Simulation summary

Pb12Ti11TcO35F (P4mm) by r2SCAN meta-GGA => maximum local magnetic moment 2.18 μB, magnetisation μ$_{0M}$ 0.00 T, lowest energy among non-FM spin configurations, referenced to FM -7 meV per magnetic atom